Relaxed structures from a DFT study of these cases:
- an O vacancy with added F near the interface of SiO2 on Si(001) (model 3)
- an O vacancy near the interface of SiO2 on Si(001) (model 3)

They can include metastable forms and reference structures, such as a clean host or a free molecule. Learned potentials proposed many of the starting structures, and made any amorphous part.

A periodic cell (FH6O68Si133, net moment 1 μB), relaxed in r2SCAN:
208
Lattice="10.8886 0 0 0 10.8886 0 0.5359 0.1607 30.0152" pbc="T T T"
O 2.82 8.195 0.142
O 8.327 2.706 0.226
Si 4.408 4.103 0.627
Si 1.67 7.1 0.597
Si 3.939 9.317 0.616
Si 1.292 1.282 0.702
Si 9.147 9.094 0.734
Si 7.258 1.562 0.755
Si 9.442 3.77 0.823
Si 7.456 7.377 0.751
Si 2.827 5.41 1.837
Si 8.33 5.52 1.949
Si 5.584 8.212 1.928
Si 2.839 0.039 1.956
Si 5.686 2.77 2.043
Si 0.099 8.207 1.955
Si 8.307 10.845 2.08
Si 0.048 2.611 2.165
Si 4.225 6.768 3.248
Si 4.232 1.393 3.314
Si 1.491 4.089 3.305
Si 1.46 9.574 3.33
Si 6.989 4.17 3.382
Si 9.718 6.794 3.36
Si 6.844 9.572 3.393
Si 9.631 1.268 3.508
Si 2.855 8.161 4.618
Si 5.536 0.05 4.747
Si 2.861 2.747 4.677
Si 8.296 2.746 4.743
Si 0.166 5.439 4.719
Si 5.563 5.476 4.705
Si 8.284 8.174 4.672
Si 0.149 10.852 4.801
Si 1.52 6.825 6.047
Si 4.174 9.532 6.041
Si 1.505 1.386 6.073
Si 6.915 1.404 6.093
Si 4.211 4.106 6.058
Si 9.682 4.087 6.081
Si 6.932 6.833 6.062
Si 9.631 9.504 6.094
Si 0.14 2.729 7.444
Si 5.562 2.761 7.437
Si 2.864 5.472 7.427
Si 8.299 5.454 7.409
Si 5.561 8.203 7.408
Si 11.02 8.155 7.419
Si 2.839 10.898 7.423
Si 8.286 10.911 7.43
Si 4.196 1.39 8.765
Si 9.649 1.376 8.805
Si 1.503 4.097 8.784
Si 6.942 4.111 8.792
Si 4.221 6.844 8.791
Si 9.664 6.799 8.776
Si 1.469 9.54 8.781
Si 6.906 9.566 8.784
Si 5.543 0.058 10.132
Si 2.867 2.748 10.147
Si 11.022 5.438 10.134
Si 5.594 5.485 10.141
Si 2.843 8.204 10.149
Si 8.281 8.172 10.095
Si 8.286 2.745 10.169
Si 11.01 10.895 10.155
Si 1.51 1.371 11.493
Si 6.87 1.414 11.523
Si 4.24 4.126 11.497
Si 9.669 4.104 11.523
Si 1.5 6.793 11.483
Si 6.955 6.838 11.51
Si 9.611 9.518 11.468
Si 4.185 9.61 11.502
Si 11.05 2.722 12.837
Si 10.961 8.111 12.787
Si 5.575 8.248 12.797
Si 8.198 10.856 12.796
Si 5.557 2.817 12.935
Si 2.899 5.474 12.865
Si 8.319 5.479 12.892
Si 2.85 10.955 12.924
Si 9.585 1.332 14.048
Si 1.418 9.462 14.091
Si 1.557 4.07 14.198
Si 4.263 6.92 14.183
Si 4.206 1.469 14.328
Si 6.954 4.191 14.307
Si 9.676 6.817 14.287
Si 6.878 9.534 14.257
Si 10.87 10.764 15.362
Si 8.366 2.713 15.498
Si 11.094 5.406 15.55
Si 2.776 8.191 15.498
Si 5.734 5.769 15.623
Si 8.275 8.191 15.621
Si 3.034 2.997 15.729
Si 5.574 10.948 15.652
O 1.045 0.893 16.089
Si 10.097 3.674 16.757
Si 3.907 9.735 16.802
Si 7.268 1.193 16.899
Si 4.189 4.652 16.853
Si 1.763 6.572 16.872
Si 9.389 9.78 16.888
Si 0.806 2.027 17.222
O 2.324 2.619 17.223
Si 6.908 7.118 17.208
O 8.387 0.095 17.415
O 2.987 5.629 17.425
H 3.074 10.623 17.656
Si 5.807 9.068 17.82
O 4.981 4.023 18.133
H 9.686 4.07 18.118
O 6.738 2.02 18.209
O 1.016 7.204 18.175
O 9.959 9.022 18.236
O 11.183 1.241 18.545
Si 6.278 3.423 18.871
O 7.514 4.484 18.904
Si 10.576 7.691 18.941
O 9.496 6.471 18.978
Si 7.92 6.053 19.138
O 6.051 9.806 19.261
F 4.876 7.209 19.772
Si 10.89 1.224 20.129
O 5.812 3.128 20.376
O 11.039 8.115 20.433
O 9.298 1.141 20.49
O 4.672 0.769 20.747
O 0.628 2.584 20.708
O 7.609 6.343 20.722
Si 5.653 10.378 20.716
O 0.681 10.761 20.731
O 3.231 2.916 21.027
Si 4.707 2.321 21.228
Si 4.587 7.601 21.287
O 1.576 4.936 21.421
Si 10.93 9.419 21.382
O 7.021 10.846 21.42
O 3.044 7.234 21.546
O 4.893 9.167 21.487
Si 8.586 0.219 21.633
Si 1.761 3.313 21.588
O 9.349 9.681 21.65
Si 7.045 6.103 22.227
O 5.547 6.724 22.227
Si 2.307 6.035 22.353
O 7.007 4.534 22.648
O 5.218 2.502 22.758
O 0.798 9.144 22.772
O 8.764 0.944 23.058
O 1.511 2.8 23.096
O 3.458 5.207 23.131
O 7.873 6.929 23.343
O 1.319 6.67 23.454
Si 6.213 3.472 23.598
H 1.986 3.2 23.832
Si 0.71 8.075 23.976
O 7.209 2.529 24.448
O 10.084 7.804 24.394
Si 8.1 1.178 24.505
O 5.351 4.339 24.66
Si 3.927 5.089 24.664
Si 8.646 7.205 24.737
O 7.2 10.764 24.909
O 1.495 8.658 25.24
O 2.763 4.166 25.32
O 4.041 6.544 25.343
O 9.319 1.409 25.539
O 8.769 5.788 25.525
O 7.936 8.318 25.682
O 5.431 8.809 25.709
Si 6.881 9.526 25.917
H 2.914 10.624 25.954
O 0.765 2.662 26.159
Si 4.551 7.637 26.428
Si 2.203 9.446 26.46
Si 2.04 3.539 26.621
Si 10.165 2.211 26.651
O 9.373 3.587 27
Si 8.989 5.165 27.004
O 3.272 8.379 27.091
O 3.121 2.589 27.349
O 5.289 4.139 27.414
O 6.929 10.16 27.414
O 5.426 6.817 27.526
O 1.1 9.935 27.541
O 1.638 4.767 27.58
O 5.39 1.435 27.723
O 10.192 6.015 27.71
O 7.613 5.333 27.825
O 10.366 1.172 27.883
Si 4.577 2.8 28.012
Si 6.032 5.424 28.096
Si 6.16 0.217 28.48
Si 0.595 5.514 28.56
Si 11.038 10.746 28.57
O 9.925 9.725 29.171
O 1.394 6.718 29.28
H 7.703 7.305 29.332
O 5.098 10.187 29.288
O 7.224 0.914 29.469
O 4.429 3.092 29.6
O 10.936 4.431 29.616
H 2.338 2.389 29.721
O 5.772 5.343 29.7
O 0.978 0.315 29.877

A periodic cell (FH6O68Si133, charge +1), relaxed in r2SCAN:
208
Lattice="10.8886 0 0 0 10.8886 0 0.5359 0.1607 30.0152" pbc="T T T"
O 2.816 8.199 0.136
O 8.325 2.712 0.229
Si 4.402 4.114 0.621
Si 1.662 7.108 0.592
Si 3.935 9.322 0.613
Si 1.292 1.293 0.703
Si 9.143 9.103 0.733
Si 7.254 1.57 0.759
Si 9.439 3.781 0.816
Si 7.455 7.384 0.754
Si 2.823 5.418 1.835
Si 5.581 8.217 1.928
Si 2.836 0.042 1.956
Si 5.68 2.778 2.042
Si 8.329 5.526 1.952
Si 0.095 8.214 1.955
Si 8.304 10.852 2.083
Si 0.05 2.627 2.161
Si 4.225 6.771 3.248
Si 4.232 1.394 3.316
Si 1.493 4.096 3.308
Si 1.46 9.576 3.332
Si 6.988 4.173 3.384
Si 9.718 6.798 3.363
Si 6.844 9.574 3.395
Si 9.635 1.275 3.504
Si 2.856 8.162 4.621
Si 2.86 2.748 4.679
Si 8.296 2.747 4.744
Si 0.166 5.442 4.724
Si 5.562 5.478 4.707
Si 8.283 8.176 4.676
Si 5.536 0.05 4.752
Si 0.149 10.856 4.802
Si 4.177 9.527 6.049
Si 1.506 1.385 6.077
Si 6.918 1.403 6.096
Si 4.213 4.105 6.061
Si 9.684 4.085 6.085
Si 1.523 6.826 6.052
Si 6.932 6.833 6.068
Si 9.633 9.505 6.096
Si 5.565 2.759 7.441
Si 2.865 5.468 7.433
Si 8.3 5.452 7.414
Si 0.133 8.155 7.422
Si 5.561 8.195 7.422
Si 2.841 10.895 7.427
Si 8.288 10.909 7.437
Si 0.142 2.725 7.451
Si 4.201 1.386 8.77
Si 9.653 1.37 8.815
Si 1.507 4.093 8.791
Si 6.945 4.105 8.798
Si 4.221 6.83 8.809
Si 9.668 6.796 8.779
Si 1.472 9.535 8.786
Si 6.91 9.561 8.792
Si 5.547 0.056 10.14
Si 11.025 5.434 10.14
Si 8.286 8.164 10.102
Si 2.871 2.739 10.155
Si 8.291 2.742 10.177
Si 5.596 5.465 10.16
Si 2.839 8.196 10.159
Si 11.017 10.887 10.165
Si 1.514 1.369 11.503
Si 6.878 1.408 11.532
Si 4.244 4.1 11.524
Si 9.678 4.098 11.532
Si 1.498 6.782 11.501
Si 6.963 6.825 11.516
Si 9.62 9.505 11.477
Si 4.187 9.603 11.505
Si 10.952 8.094 12.811
Si 5.578 8.236 12.792
Si 8.219 10.858 12.798
Si 11.059 2.722 12.852
Si 2.902 5.46 12.879
Si 8.324 5.465 12.904
Si 2.846 10.938 12.932
Si 5.565 2.787 12.972
Si 9.599 1.328 14.064
Si 1.413 9.453 14.104
Si 1.563 4.066 14.224
Si 4.275 6.913 14.181
Si 6.887 9.532 14.235
Si 6.975 4.17 14.329
Si 9.668 6.793 14.32
Si 4.19 1.434 14.366
Si 10.882 10.766 15.381
Si 8.385 2.695 15.528
Si 2.784 8.177 15.492
Si 11.103 5.396 15.593
Si 5.748 5.764 15.623
Si 8.276 8.214 15.624
Si 5.599 10.934 15.649
Si 3.042 2.988 15.762
O 1.083 0.878 16.098
Si 10.12 3.649 16.789
Si 3.94 9.694 16.821
Si 7.275 1.173 16.919
Si 4.215 4.647 16.864
Si 1.786 6.573 16.893
Si 9.406 9.773 16.91
Si 0.828 2.004 17.237
Si 6.938 7.103 17.235
O 2.341 2.61 17.258
O 3.033 5.65 17.441
O 8.328 10.906 17.445
H 3.119 10.597 17.67
O 5.021 4.047 18.149
O 6.737 2.002 18.224
H 9.726 4.024 18.16
O 1.08 7.23 18.208
Si 5.488 8.689 18.152
O 9.983 9.006 18.246
O 11.194 1.196 18.541
Si 6.31 3.418 18.88
O 7.564 4.462 18.898
O 9.562 6.444 18.948
Si 10.619 7.689 18.957
Si 7.996 6.02 19.138
O 6 9.765 19.252
F 4.747 7.49 19.591
Si 10.915 1.21 20.128
O 5.846 3.142 20.387
O 9.324 1.141 20.49
O 11.042 8.11 20.459
O 4.689 0.796 20.724
O 0.663 2.578 20.675
O 7.706 6.324 20.72
Si 5.66 10.408 20.716
O 0.705 10.752 20.741
O 3.256 2.946 21.007
Si 4.725 2.347 21.228
Si 4.532 7.667 21.249
O 1.579 4.936 21.404
Si 10.947 9.421 21.407
O 7.049 10.835 21.367
O 3.016 7.234 21.462
O 4.877 9.206 21.5
Si 8.607 0.231 21.636
Si 1.778 3.314 21.57
O 9.369 9.693 21.675
O 5.533 6.681 21.975
Si 7.038 6.093 22.186
Si 2.305 6.038 22.331
O 6.984 4.538 22.63
O 5.224 2.499 22.76
O 0.822 9.151 22.794
O 8.736 0.975 23.049
O 1.532 2.791 23.072
O 3.486 5.251 23.102
O 1.338 6.68 23.434
O 7.719 6.96 23.359
Si 6.207 3.482 23.606
H 1.973 3.2 23.825
Si 0.671 8.054 23.972
O 10.02 7.745 24.243
Si 8.095 1.199 24.512
O 7.211 2.556 24.458
O 5.335 4.353 24.651
Si 3.917 5.114 24.652
Si 8.59 7.211 24.711
O 7.19 10.788 24.904
O 2.737 4.204 25.292
O 4.048 6.574 25.313
O 1.364 8.589 25.304
O 9.328 1.42 25.526
O 8.729 5.801 25.504
O 7.958 8.357 25.668
O 5.442 8.82 25.702
H 2.83 10.582 25.84
Si 6.885 9.549 25.919
O 0.76 2.687 26.148
Si 4.549 7.656 26.419
Si 2.152 9.43 26.444
Si 10.163 2.229 26.646
Si 2.037 3.563 26.608
O 9.357 3.601 26.977
Si 8.977 5.181 26.986
O 3.26 8.395 27.061
O 3.13 2.613 27.314
O 5.298 4.15 27.404
O 6.931 10.177 27.413
O 5.412 6.827 27.516
O 1.643 4.784 27.577
O 1.106 9.963 27.556
O 5.385 1.444 27.721
O 10.195 6.027 27.669
O 7.612 5.36 27.821
O 10.363 1.191 27.878
Si 4.578 2.815 28.001
Si 6.029 5.439 28.092
Si 6.155 0.229 28.483
Si 0.586 5.53 28.545
Si 11.028 10.766 28.577
O 9.917 9.74 29.17
O 1.381 6.732 29.275
H 7.704 7.309 29.335
O 5.096 10.19 29.284
O 7.218 0.924 29.473
O 4.42 3.109 29.587
O 10.912 4.449 29.595
H 2.344 2.385 29.712
O 5.767 5.355 29.695
O 0.957 0.333 29.89

A periodic cell (FH6O68Si133, charge +1), relaxed in r2SCAN:
208
Lattice="10.8886 0 0 0 10.8886 0 0.5359 0.1607 30.0152" pbc="T T T"
O 2.801 8.183 0.15
O 8.313 2.696 0.247
Si 4.399 4.093 0.621
Si 1.651 7.084 0.597
Si 3.916 9.31 0.622
Si 1.262 1.307 0.698
Si 9.137 9.096 0.732
Si 7.243 1.557 0.782
Si 9.422 3.767 0.84
Si 7.443 7.376 0.759
Si 2.816 5.4 1.84
Si 5.567 8.208 1.937
Si 2.8 0.032 1.952
Si 8.31 5.518 1.965
Si 0.083 8.197 1.96
Si 5.665 2.765 2.059
Si 8.298 10.838 2.096
Si 10.917 2.613 2.188
Si 4.206 1.381 3.319
Si 1.48 4.086 3.32
Si 4.212 6.759 3.258
Si 1.442 9.563 3.342
Si 6.97 4.163 3.401
Si 9.702 6.789 3.375
Si 6.832 9.563 3.405
Si 9.617 1.26 3.527
Si 2.842 8.151 4.633
Si 2.845 2.739 4.691
Si 0.153 5.434 4.736
Si 5.547 5.472 4.725
Si 8.269 8.169 4.691
Si 5.518 0.041 4.758
Si 8.279 2.737 4.764
Si 0.136 10.843 4.819
Si 1.492 1.379 6.091
Si 6.899 1.391 6.113
Si 4.196 4.097 6.077
Si 9.67 4.078 6.1
Si 1.508 6.816 6.069
Si 6.918 6.83 6.084
Si 4.163 9.521 6.059
Si 9.62 9.496 6.115
Si 8.286 5.449 7.428
Si 11.007 8.146 7.442
Si 5.548 8.196 7.439
Si 2.826 10.889 7.439
Si 11.019 2.722 7.469
Si 5.546 2.75 7.457
Si 2.85 5.459 7.454
Si 8.277 10.902 7.457
Si 4.179 1.379 8.788
Si 9.642 1.37 8.836
Si 1.491 4.086 8.82
Si 6.928 4.102 8.805
Si 4.208 6.831 8.822
Si 9.653 6.787 8.801
Si 1.46 9.531 8.8
Si 6.901 9.557 8.818
Si 8.27 8.149 10.131
Si 5.538 0.065 10.158
Si 2.852 2.726 10.185
Si 8.281 2.757 10.189
Si 11.011 5.434 10.171
Si 5.58 5.461 10.17
Si 2.829 8.196 10.175
Si 11.003 10.878 10.183
Si 1.496 1.349 11.54
Si 6.86 1.444 11.543
Si 4.22 4.112 11.536
Si 1.483 6.795 11.524
Si 6.952 6.794 11.545
Si 9.604 9.499 11.497
Si 4.195 9.593 11.516
Si 9.659 4.103 11.567
Si 5.559 8.199 12.807
Si 8.187 10.87 12.782
Si 11.024 2.708 12.879
Si 2.877 5.465 12.896
Si 10.943 8.104 12.851
Si 5.574 2.853 12.993
Si 8.322 5.469 12.974
Si 2.863 10.917 12.952
Si 9.556 1.303 14.081
Si 1.444 9.427 14.143
Si 1.515 4.08 14.228
Si 4.256 6.89 14.223
Si 6.896 9.513 14.211
Si 4.188 1.502 14.343
Si 6.943 4.235 14.435
Si 9.661 6.823 14.389
Si 10.938 10.802 15.364
Si 5.332 10.725 15.481
Si 8.316 2.64 15.559
Si 2.709 8.044 15.55
Si 3.03 3.036 15.722
Si 11.046 5.349 15.652
Si 8.312 8.313 15.694
Si 5.761 5.919 15.757
O 1.074 1.019 16.009
Si 3.757 9.632 16.822
Si 10.05 3.612 16.852
Si 4.25 4.634 16.86
O 6.229 0.142 17.02
Si 1.761 6.44 16.974
Si 9.582 9.817 16.959
O 2.351 2.678 17.23
Si 7.545 1.224 17.252
Si 0.851 2.042 17.25
Si 6.853 7.482 17.344
H 2.858 10.669 17.387
O 3.029 5.542 17.502
O 8.677 0.136 17.652
O 5.073 3.805 18.001
Si 5.714 9.556 18.046
H 9.601 4.015 18.201
O 10.191 9.009 18.238
O 1.101 7.075 18.316
O 0.465 1.153 18.545
O 7.084 2.134 18.501
O 7.448 4.73 18.842
Si 6.362 3.533 18.922
O 9.494 6.55 18.987
Si 10.673 7.67 19.02
Si 7.898 6.261 19.187
F 4.885 7.046 19.667
Si 11.011 1.177 20.127
Si 5.679 10.376 20.327
O 9.414 1.094 20.436
O 5.808 3.346 20.407
O 11.094 8.102 20.515
O 4.873 0.865 20.591
O 0.7 2.568 20.674
O 7.645 6.459 20.784
O 0.796 10.734 20.772
O 7.179 10.575 20.875
O 3.277 2.867 21.051
Si 4.582 7.593 21.139
O 4.879 9.178 21.088
Si 4.791 2.374 21.206
O 1.64 4.923 21.383
Si 8.594 0.159 21.488
O 3.05 7.238 21.459
Si 11.025 9.419 21.46
Si 1.808 3.304 21.582
O 9.454 9.704 21.737
O 5.54 6.853 22.184
Si 2.351 6.039 22.313
Si 7.024 6.203 22.269
O 5.317 2.489 22.732
O 6.975 4.631 22.678
O 8.411 0.95 22.869
O 0.886 9.148 22.85
O 1.514 2.812 23.086
O 3.514 5.238 23.103
O 1.364 6.654 23.42
O 7.811 7.026 23.404
Si 6.232 3.513 23.611
H 1.944 3.231 23.84
Si 0.748 8.029 24.01
Si 8.056 1.198 24.426
O 10.109 7.738 24.357
O 7.24 2.597 24.475
O 5.32 4.316 24.673
Si 3.922 5.109 24.659
Si 8.653 7.234 24.77
O 7.193 10.804 24.942
O 9.402 1.415 25.306
O 2.729 4.213 25.301
O 4.064 6.559 25.339
O 1.496 8.544 25.32
O 8.72 5.802 25.532
O 8.028 8.39 25.721
O 5.493 8.791 25.706
Si 6.917 9.55 25.944
H 2.881 10.579 25.915
O 0.787 2.649 26.116
Si 4.601 7.634 26.433
Si 10.169 2.172 26.519
Si 2.219 9.402 26.487
Si 2.047 3.532 26.603
O 9.357 3.534 26.893
Si 8.986 5.116 26.977
O 3.337 8.384 27.114
O 3.143 2.579 27.302
O 5.301 4.129 27.41
O 6.938 10.161 27.447
O 5.483 6.799 27.514
O 1.651 4.719 27.613
O 1.129 9.898 27.578
O 10.31 1.088 27.724
O 5.394 1.424 27.728
O 10.207 5.952 27.669
O 7.641 5.268 27.854
Si 4.583 2.793 28
Si 6.057 5.4 28.101
Si 6.151 0.212 28.502
Si 11.013 10.744 28.527
Si 0.591 5.481 28.56
O 9.918 9.729 29.171
O 1.377 6.697 29.282
H 7.695 7.291 29.341
O 5.081 10.181 29.299
O 7.203 0.905 29.505
O 4.423 3.087 29.587
O 10.91 4.421 29.628
O 5.772 5.332 29.703
O 0.915 0.417 29.816
H 2.352 2.441 29.769

A periodic cell (FH6O68Si133, charge -1), relaxed in r2SCAN:
208
Lattice="10.8886 0 0 0 10.8886 0 0.5359 0.1607 30.0152" pbc="T T T"
O 8.332 2.701 0.243
O 2.827 8.187 0.163
Si 4.392 4.103 0.617
Si 1.672 7.096 0.614
Si 3.949 9.31 0.628
Si 1.294 1.277 0.703
Si 9.152 9.1 0.734
Si 7.256 1.561 0.764
Si 9.449 3.77 0.829
Si 7.46 7.379 0.766
Si 2.823 5.402 1.855
Si 2.837 0.031 1.966
Si 5.674 2.768 2.042
Si 8.33 5.515 1.961
Si 0.096 8.204 1.968
Si 5.586 8.203 1.951
Si 8.302 10.84 2.092
Si 0.049 2.604 2.174
Si 4.229 1.385 3.328
Si 1.487 4.079 3.325
Si 4.224 6.756 3.268
Si 1.459 9.566 3.347
Si 6.981 4.16 3.392
Si 9.714 6.788 3.378
Si 6.845 9.564 3.414
Si 9.629 1.26 3.52
Si 2.85 8.148 4.64
Si 2.855 2.733 4.698
Si 0.158 5.427 4.741
Si 5.558 5.461 4.727
Si 8.278 8.162 4.697
Si 5.53 0.038 4.769
Si 8.287 2.733 4.759
Si 0.143 10.841 4.82
Si 1.497 1.372 6.099
Si 6.91 1.39 6.118
Si 4.205 4.09 6.084
Si 9.672 4.072 6.105
Si 1.514 6.81 6.073
Si 6.924 6.819 6.09
Si 4.169 9.514 6.069
Si 9.627 9.491 6.119
Si 8.288 5.436 7.439
Si 11.01 8.138 7.448
Si 5.549 8.18 7.447
Si 5.553 2.742 7.466
Si 11.018 2.711 7.474
Si 2.854 5.452 7.457
Si 2.829 10.878 7.451
Si 8.277 10.893 7.462
Si 4.187 1.366 8.797
Si 9.639 1.356 8.843
Si 1.493 4.077 8.819
Si 6.929 4.091 8.825
Si 4.207 6.815 8.837
Si 9.655 6.78 8.807
Si 1.459 9.519 8.814
Si 6.899 9.545 8.821
Si 8.27 8.145 10.135
Si 2.855 2.719 10.183
Si 8.27 2.725 10.206
Si 5.579 5.45 10.193
Si 11.009 5.418 10.172
Si 2.822 8.178 10.191
Si 5.53 10.924 10.171
Si 10.999 10.868 10.195
Si 1.499 1.346 11.536
Si 1.477 6.768 11.538
Si 9.601 9.488 11.513
Si 4.174 9.578 11.541
Si 6.855 1.393 11.565
Si 4.225 4.08 11.555
Si 9.652 4.085 11.562
Si 6.943 6.811 11.556
Si 5.558 8.214 12.845
Si 8.182 10.829 12.829
Si 11.03 2.7 12.873
Si 2.888 5.446 12.907
Si 8.299 5.447 12.947
Si 10.929 8.078 12.859
Si 5.541 2.768 13.012
Si 2.834 10.915 12.967
Si 9.567 1.303 14.08
Si 1.418 9.419 14.146
Si 1.528 4.055 14.234
Si 4.262 6.874 14.235
Si 6.857 9.521 14.294
Si 4.186 1.394 14.409
Si 6.941 4.16 14.378
Si 9.621 6.793 14.372
Si 10.857 10.734 15.387
Si 8.341 2.656 15.55
Si 2.801 8.162 15.546
Si 11.074 5.385 15.612
Si 5.749 5.77 15.704
Si 8.191 8.169 15.702
Si 5.541 10.879 15.732
Si 3.017 2.974 15.751
O 1.028 0.879 16.094
Si 10.074 3.637 16.789
Si 4.198 4.606 16.88
Si 1.776 6.546 16.915
Si 9.382 9.736 16.91
Si 7.242 1.129 16.968
Si 3.987 9.579 16.954
Si 0.791 2.005 17.236
O 2.304 2.605 17.238
O 2.995 5.585 17.445
Si 6.8 7.178 17.352
O 8.355 10.905 17.441
H 3.029 10.541 17.569
O 4.987 3.881 18.095
H 9.675 4.01 18.158
O 1.063 7.194 18.225
O 10.002 8.994 18.232
O 6.791 1.986 18.271
O 11.167 1.222 18.551
Si 5.26 8.547 18.61
Si 6.293 3.395 18.903
O 7.518 4.464 18.89
O 9.532 6.434 18.908
Si 10.595 7.664 18.96
Si 7.948 6.028 19.136
O 5.963 9.985 19.158
F 4.872 6.031 20.004
Si 10.888 1.255 20.141
O 5.837 3.11 20.406
O 9.296 1.207 20.496
O 10.998 8.117 20.46
O 0.652 2.621 20.673
O 7.766 6.308 20.732
Si 5.606 10.413 20.696
O 0.652 10.78 20.74
O 4.612 0.799 20.818
Si 4.712 7.501 20.831
O 3.239 2.973 21.035
Si 4.699 2.349 21.258
O 3.129 7.264 21.293
O 1.609 5.002 21.367
O 4.907 9.136 21.366
Si 10.876 9.445 21.38
O 6.987 10.932 21.37
Si 8.545 0.269 21.602
Si 1.766 3.387 21.556
O 9.292 9.72 21.601
O 5.658 6.929 22.1
Si 2.435 6.137 22.19
Si 7.058 6.18 22.196
O 6.97 4.613 22.665
O 5.204 2.551 22.79
O 0.692 9.214 22.804
O 8.739 0.97 23.045
O 3.54 5.292 23.047
O 1.475 2.899 23.069
O 1.482 6.786 23.332
O 7.937 6.946 23.339
Si 6.202 3.537 23.602
H 1.924 3.34 23.798
Si 0.766 8.085 23.947
O 7.217 2.594 24.447
O 10.197 7.656 24.448
Si 8.093 1.234 24.489
Si 3.924 5.158 24.596
O 5.324 4.369 24.688
Si 8.692 7.206 24.729
O 7.197 10.829 24.935
O 1.539 8.696 25.216
O 2.722 4.268 25.264
O 4.045 6.59 25.325
O 9.33 1.456 25.515
O 8.711 5.806 25.57
O 8.029 8.391 25.64
O 5.494 8.811 25.715
Si 6.931 9.553 25.904
H 2.928 10.667 25.981
O 0.778 2.702 26.147
Si 4.584 7.655 26.41
Si 2.232 9.464 26.448
Si 10.181 2.234 26.633
Si 2.059 3.591 26.57
O 9.387 3.6 27.024
Si 8.991 5.178 27.027
O 3.317 8.413 27.086
O 3.162 2.639 27.271
O 5.363 4.123 27.424
O 6.96 10.161 27.423
O 5.446 6.811 27.512
O 1.119 9.921 27.546
O 1.663 4.773 27.594
O 5.379 1.418 27.739
O 10.211 6.023 27.716
O 10.39 1.171 27.853
O 7.647 5.344 27.906
Si 4.595 2.809 27.989
Si 6.054 5.432 28.106
Si 6.174 0.208 28.481
Si 0.609 5.514 28.562
Si 11.05 10.747 28.553
O 9.933 9.736 29.174
O 1.401 6.715 29.298
H 7.694 7.313 29.35
O 5.125 10.17 29.306
O 7.229 0.917 29.476
O 4.409 3.107 29.577
O 10.943 4.436 29.626
H 2.348 2.384 29.727
O 5.747 5.361 29.708
O 0.979 0.319 29.871
